Y2FeNpO8 (Cmmm) by r2SCAN+U => density of states effective mass for electrons 24 m0, 300 K effective density of conduction-band states N_C 2.9e+21 per cm³, gap to the next-higher conduction band in the same spin channel 0.04 eV, m_h 3.1 m0, DOS effective mass m*_DOS (holes) 3.7 m0, effective density of states at the valence band edge at 300 K 1.8e+20 per cm³
Ba3Ga3N5 (P-1) by HSE06 => calculated bandgap 2.33 eV
Sc2CoIr3Si4 (No. 115) by r²SCAN => ρλ figure of merit along the worst transport axis 29.7 ×10⁻¹⁶ Ω m²
LaY2Cu (No. 99) by r²SCAN => absorption cross section per unit volume of a small sphere in water from 400 to 700 nm 22 μm²/μm³, absorption cross section per unit volume of a small sphere in water from 700 to 1350 nm 5.6 μm²/μm³
CaLaRh4Ge4 (No. 123) by r²SCAN => perceptual lightness L* 73, a* value 2, CIELAB b* 2, chroma in the CIE L*a*b* colour space 3
Na4WO5 (No. 2) by r²SCAN => effective mass of holes at 2° to the b-axis 10 m0, valence-band hole effective mass at an angle of 12° to a 36 m0
C10H12N4O2SZn (P-1) by HSE06 => calculated smallest valence-to-conduction band separation at the same k-point 2.93 eV, calculated E_g^SOC 2.88 eV
SrCeCuTe3 (Cmcm) by r2SCAN+rVV10 => Ce 5d orbital occupancy per atom 1.9, Ce 4f orbital occupancy per atom 1.3, mean energy of the filled cerium 4f states measured from the valence band edge -0.15 eV, Cu 3d orbital occupancy per atom 9.8, mean energy of the filled copper 3d states measured from the valence band edge -2.39 eV, Te 5s orbital occupancy per atom 1.7